First-principles data

spinel cadmium ferrite [Fd-3m]; r²SCAN+U; magnetization M: 0.00 μ_B/atom